First-principles data

At the r2SCAN with HSE06 band edges level, La on Si's site in Si2ON2 (space group Cmc21) (remark: a further charge may be stable; this method missed its lab check) shows a highest stable charge of 0.00 e and a lowest stable charge of -3 e.

According to r2SCAN with HSE06 band edges, Zn_Mg in rutile magnesium difluoride (remark: a further charge may be stable) has a highest stable charge of 1 e.

At the r2SCAN+rVV10 with HSE06 band edges level, Mn on Ga's site in zinc-blende GaSb (space group F-43m) (remark: a further charge may be stable; this method missed its lab check) shows a highest stable charge of 0.00 e and a lowest stable charge of -1 e.

According to hybrid DFT (HSE06), C_Ti in macedonite (lead(II) titanate) (remark: a charge may not be stable; a further charge may be stable) has a highest stable charge of 2 e and a lowest stable charge of 0.00 e.